OFR2 predicts that Y2RuIn3 [P6_3/mmc] has a DOS within ~0.4 eV of EF of 0.578 states/eV per atom.
HSE gives a (110)-oriented HfZrMoZn surface [F-43m] (9.3 Å film) (remark: doubtful: it includes the strain energy of another functional's geometry) a surface formation energy of 1.99 J m⁻².
PET-OMAD-S (machine-learned potential) predicts that CdGaSbSe [R3m] has a C44 of 17.52 GPa, a νH of 0.311, a vL (polycrystal) of 3.684 km s⁻¹, a transverse sound velocity vt of the polycrystalline aggregate of 1.928 km s⁻¹ and a θD from elastic constants of 210.7 K.
TM predicts that a (100)-oriented Ni2ZrGe2 surface [P4/nmm] (5.7 Å film) has a DOS within ~0.2 eV of EF of 0.750 states/eV per atom.